According to r²SCAN+rVV10, cubic Ta(111)/trigonal La2O2Se(0001) (remark: this method failed a lab check: work of separation) has a work of separation of 2.15 J/m².